DFT results

Th at the Ir(111)/TiN(111) coincidence interface with Ti-terminated TiN, 1 solute per 1.02 nm², 16:13 surface unit cell match, twist angle 13.9°, TiN strain 0.8% and 0.8%; r2SCAN meta-GGA (remark: not checked against measurements; an idealized interface, with no sites tried inside the TiN; the conductor would break within itself first); E_seg^FS, solute from a bulk substitutional site in Ir to the Ir fracture surface (negative = binding): -4.48 eV
F at the Σ11 (113)[1-10] symmetric tilt grain boundary of fcc Ir, areal solute density 1/0.86 nm⁻²; r2SCAN meta-GGA (remark: not checked against measurements); segregation energy to the free surface, referenced to a substitutional solute in bulk Ir, most favourable site on either fracture surface (negative favours segregation): -4.94 eV
Mn at the Ir/β-Si3N4 coincidence phase boundary, (111) plane of Ir against (0001) plane of β-Si3N4, 1 solute per 1.60 nm², 25:3 surface unit cell match, twist angle 30°, Si3N4 strain 3.2% and 3.2%; r2SCAN meta-GGA (remark: not checked against measurements; an idealized interface, with no sites tried inside the Si3N4); E_seg^FS, solute from a bulk substitutional site in Ir to the Ir fracture surface (negative = binding): -0.33 eV
oxygen at the coherent interface between Ir(111) and Ru(0001), 0.77 nm² of interface per solute atom, supercell with 1:1 surface cells, rotation angle 0°, in-plane strains in Ru of 0.5% and 0.5%; r2SCAN meta-GGA (remark: not checked against measurements; an idealized interface, with no sites tried inside the Ru; the conductor would break within itself first); E_seg^FS, solute from a bulk substitutional site in Ir to the Ir fracture surface (negative = binding): -3.74 eV
F at the Ir/TaN coincidence phase boundary, (111) plane of Ir against the Ta-terminated (0001) plane of WC-type TaN, 1 solute per 1.02 nm², 16:13 surface unit cell match, twist angle 13.9°, TaN strain 2.7% and 2.7%; r2SCAN meta-GGA (remark: not checked against measurements; an idealized interface, with no sites tried inside the TaN; the host has moments that may be an artifact; the conductor would break within itself first); E_seg^FS, solute from a bulk substitutional site in Ir to the TaN fracture surface (negative = binding): -7.06 eV
Mn at the Ir(111)/α-quartz SiO2(0001) coincidence interface with O-terminated SiO2, 1 solute per 0.83 nm², 13:4 surface unit cell match, twist angle 13.9°, SiO2 strain -0.4% and -0.4%; r2SCAN meta-GGA (remark: not checked against measurements; an idealized interface, with no sites tried inside the SiO2; the partner has distorted; a lower, rearranged form isn't counted; the fracture surfaces are metastable; the bare oxygen-rich face may have a lower form); E_seg^FS, solute from a bulk substitutional site in Ir to the Ir fracture surface (negative = binding): -0.42 eV
F at the Ir(111)/3C-SiC(111) coincidence interface with Si-terminated SiC, 1 solute per 0.77 nm², 4:3 surface unit cell match, twist angle 30°, SiC strain 1.9% and 1.9%; r2SCAN meta-GGA (remark: not checked against measurements; an idealized interface, with no sites tried inside the SiC; the conductor would break within itself first; includes a transfer of charge that parted faces wouldn't have); E_seg^FS, solute from a bulk substitutional site in Ir to the SiC fracture surface (negative = binding): -7.47 eV